| Formula | Case | Functional | Remark | Result |
|---|---|---|---|---|
| *O$_{3}$ → *O$_{2}$ + *O on Rh(111) predosed with oxygen to 9.9 atoms nm⁻² | in-plane cell area 1.01 nm² | rev-vdW-DF2 | the saddle has no imaginary mode on a rigid slab; the layer rearranges into a higher form than its reference, and a lower one may exist; the search may have missed a lower arrangement of the layer | d(O–O) at the saddle point for the bond being cleaved 1.93 Å; transition-state net Bader charge of the adsorbate -0.69 e; ZPE(TS) − ZPE(reactant state) 0.00 eV |
| the reaction O2* → 2 O* on Ir(111) precovered with 1.9 CH2CHCH2 per nm² | 1.03 nm² cell | rev-vdW-DF2 | - | d(O–O) at the saddle point for the bond being cleaved 1.68 Å; ν‡ (magnitude of the imaginary frequency, fixed slab) 367 1/cm; transition-state net Bader charge of the adsorbate -0.94 e; ZPE(TS) − ZPE(reactant state) -0.03 eV |
| surface reaction O$_{3}$_ads → O$_{2}$_ads + O_ads on single-crystal Pt(111) | - | rev-vdW-DF2 | it probably has a faster way to split | d(O–O) at the saddle point for the bond being cleaved 1.45 Å; ν‡ (magnitude of the imaginary frequency, fixed slab) 87 1/cm; transition-state net Bader charge of the adsorbate -0.66 e; ZPE(TS) − ZPE(reactant state) -0.01 eV |